Simulation summary

1. Co2Ni2Pd in R-3m: PBEsol density of states within about 0.2 eV of the Fermi level 1.224 states/eV per atom, spin polarisation near the Fermi level -72.38 %, largest spin moment on one atom 1.815 μB